Simulation summary

r2SCAN+U run on cubic Cs3MoF6 [Fm-3m] finished: μ_Mo = 1.74 μB, μ_F = 0.03 μB
r²SCAN run on tetragonal BaRuRhP2 [I-4m2] finished: L* = 71, a* value = 1, b* coordinate in CIELAB colour space = 5, colour coordinate C* (CIELAB) = 5
r²SCAN run on orthorhombic Mn3Co [Immm] finished: average partial charge on manganese by Bader partitioning = 0.19 e, average partial charge on cobalt by Bader partitioning = -0.57 e
r2SCAN+U run on monoclinic Bi2MgVO6 [P2_1/c] finished: Vzz(Bi) = -15.5 ×10²¹ V/m², Bi quadrupolar asymmetry parameter ηQ = 0.36, modulus of the bismuth nuclear quadrupole coupling e²Qq/h = 159 MHz, highest ν_NQR(Bi) = 26.2 MHz, Vzz(Mg) = 1.39 ×10²¹ V/m², Mg quadrupolar asymmetry parameter ηQ = 0.42
r²SCAN run on tetragonal Mg2Ru5SnSi2 [P4/mbm] finished: nearest-neighbour bond length d(Ru–Si) = 2.34 Å, nearest-neighbour bond length d(Ru–Sn) = 2.67 Å, nearest-neighbour bond length d(Mg–Si) = 2.80 Å
r²SCAN run on SmAsO4 [I41/a] finished: splitting of the top two valence bands = 0.00 eV
r2SCAN+U run on CaLa2MoO6 [P21/c] finished: electron mass 2° off the ab-plane normal = 9.6 mₑ, electron effective mass at 2° from the a axis = 34 mₑ
r²SCAN run on orthorhombic Ti6IrGa5 [Immm] finished: mean Ti Bader volume = 11.3 Å^3, mean Ir Bader volume = 23.7 Å^3, mean Ga Bader volume = 18.4 Å^3